DFT results

## SiO2(101) (α-cristobalite, 4.9 single silanols/nm²), reaction O-AsCl2* + H2O → O-AsCl(OH)* + HCl (co-reactant's ligand exchange; following O-H* + AsCl3 → O-AsCl2* + HCl; the grafted As is bonded to one O of the surface), 1.63 nm² cell
HSE06-D3(BJ)//r2SCAN+rVV10 results
remark: r2SCAN+rVV10 missed its lab check on barriers; a higher saddle may lie on the way
E(TS) − E(adsorbed reactants): 1.01 eV
ETS relative to the separated reactants: 0.24 eV
backward activation energy from the adsorbed product complex: 0.34 eV
overall kinetic barrier (largest E_later − E_earlier over all pairs of states, counting desorption): 1.08 eV